{"formula": "Na2CaIrO4", "sg": "P2/m", "xc": "r2SCAN", "magnetic moment [μB/atom]": 0.0}
{"formula": "Mn3Ir", "sg": "P4/mmm", "xc": "r2SCAN", "states at the Fermi level [per eV per atom]": 0.37}